C7H6N4Se3 (space group P-1) / PET-MAD-S 1.6+D3(BJ) (machine-learned potential) (remark: without LO-TO splitting) / maximum zone-center phonon frequency (no LO-TO splitting): 3152 cm^-1
CoSb2O6 (space group P-31m) / N12 (remark: without LO-TO splitting) / maximum zone-center phonon frequency (no LO-TO splitting): 655 cm^-1
In5AlN4Sb2 (space group P3m1) / GGA-PBEsol (remark: without LO-TO splitting) / maximum zone-center phonon frequency (no LO-TO splitting): 737 cm^-1
NaAgO2 (space group Pmmm) / GGA-PBEsol (remark: without LO-TO splitting) / maximum zone-center phonon frequency (no LO-TO splitting): 567 cm^-1
C22H19NOSe (space group P1), at 3 GPa / HSE06+D3(BJ) (remark: without LO-TO splitting) / maximum zone-center phonon frequency (no LO-TO splitting): 3267 cm^-1
ScTiO3 (space group Pmn21) / MACE-MPA-0+D3(BJ) (machine-learned potential) (remark: without LO-TO splitting) / maximum zone-center phonon frequency (no LO-TO splitting): 641 cm^-1
C20H18N4 (space group P-1) / PET-MAD-S 1.6+D3(BJ) (machine-learned potential) (remark: without LO-TO splitting) / maximum zone-center phonon frequency (no LO-TO splitting): 3208 cm^-1
In3BP3As (space group P3m1) / MACE-MPA-0 (machine-learned potential) (remark: without LO-TO splitting) / maximum zone-center phonon frequency (no LO-TO splitting): 583 cm^-1
BaAt2 (space group P-3m1) / PET-MAD-S 1.6+D3(BJ) (machine-learned potential) (remark: without LO-TO splitting) / maximum zone-center phonon frequency (no LO-TO splitting): 90 cm^-1
HfNbN (space group P4/nmm) / HSE (remark: without LO-TO splitting) / maximum zone-center phonon frequency (no LO-TO splitting): 529 cm^-1
RbZn4P3 (space group R-3m) / PBEsol+D3(BJ) (remark: without LO-TO splitting) / maximum zone-center phonon frequency (no LO-TO splitting): 361 cm^-1
Tl2GeTe (space group I-42d) / PET-OMat-S (machine-learned potential) (remark: without LO-TO splitting) / maximum zone-center phonon frequency (no LO-TO splitting): 191 cm^-1
Sr3In3Ge2TaO14 (space group P321) / GGA-PBEsol (remark: without LO-TO splitting) / maximum zone-center phonon frequency (no LO-TO splitting): 762 cm^-1
SrPt2SiGe (space group I4mm) / HSE (remark: without LO-TO splitting) / maximum zone-center phonon frequency (no LO-TO splitting): 309 cm^-1
CoTeBr (space group P3m1) / rev-vdW-DF2 (remark: without LO-TO splitting) / maximum zone-center phonon frequency (no LO-TO splitting): 264 cm^-1
MoAu (space group Pm-3m) / GGA-PBEsol (remark: without LO-TO splitting) / maximum zone-center phonon frequency (no LO-TO splitting): 114 cm^-1
Ag2SnSTe2 (space group P3m1) / GGA-PBEsol (remark: without LO-TO splitting) / maximum zone-center phonon frequency (no LO-TO splitting): 196 cm^-1
K2InSbI6 (space group R3) / PET-OMAD-S (machine-learned potential) (remark: without LO-TO splitting) / maximum zone-center phonon frequency (no LO-TO splitting): 117 cm^-1
TaRh6Al5 (space group Cmmm) / MACE-MPA-0 (machine-learned potential) (remark: without LO-TO splitting) / maximum zone-center phonon frequency (no LO-TO splitting): 332 cm^-1
Fe7Ni (space group P2/m) / MACE-MPA-0 (machine-learned potential) (remark: without LO-TO splitting) / maximum zone-center phonon frequency (no LO-TO splitting): 259 cm^-1
gamma-ZrH / DFT-LDA (remark: without LO-TO splitting) / maximum zone-center phonon frequency (no LO-TO splitting): 1374 cm^-1
AuCo4NiSn2 (space group Amm2) / SevenNet-0 (machine-learned potential) (remark: without LO-TO splitting) / maximum zone-center phonon frequency (no LO-TO splitting): 205 cm^-1
Ti3Ga4 (space group Immm) / SevenNet-l3i5 (machine-learned potential) (remark: without LO-TO splitting) / maximum zone-center phonon frequency (no LO-TO splitting): 306 cm^-1
Mg2GaBiO6 (space group R3) / GGA-PBEsol (remark: without LO-TO splitting) / maximum zone-center phonon frequency (no LO-TO splitting): 613 cm^-1
PSb2Te4 (space group R-3m) / r²SCAN+rVV10 (remark: without LO-TO splitting) / maximum zone-center phonon frequency (no LO-TO splitting): 196 cm^-1
MnRhTe (space group F-43m) / SevenNet-l3i5 (machine-learned potential) (remark: without LO-TO splitting) / maximum zone-center phonon frequency (no LO-TO splitting): 187 cm^-1
TaW2SiGe (space group Pmc21) / PET-MAD-S 1.6 (machine-learned potential) (remark: without LO-TO splitting) / maximum zone-center phonon frequency (no LO-TO splitting): 472 cm^-1
YbCd2P2 (space group P-3m1) / GGA-PBEsol (remark: without LO-TO splitting) / maximum zone-center phonon frequency (no LO-TO splitting): 258 cm^-1
GeC (space group P3m1), at 20 GPa / r²SCAN (remark: without LO-TO splitting) / maximum zone-center phonon frequency (no LO-TO splitting): 867 cm^-1
SrCaLa2Ag2S6 (space group Pm) / MACE-MPA-0 (machine-learned potential) (remark: without LO-TO splitting) / maximum zone-center phonon frequency (no LO-TO splitting): 271 cm^-1
CoCu6Al7 (space group P2/m) / MACE-MPA-0 (machine-learned potential) (remark: without LO-TO splitting) / maximum zone-center phonon frequency (no LO-TO splitting): 331 cm^-1
TaCrAl6 (space group P4/mmm) / GGA-PBEsol (remark: without LO-TO splitting) / maximum zone-center phonon frequency (no LO-TO splitting): 377 cm^-1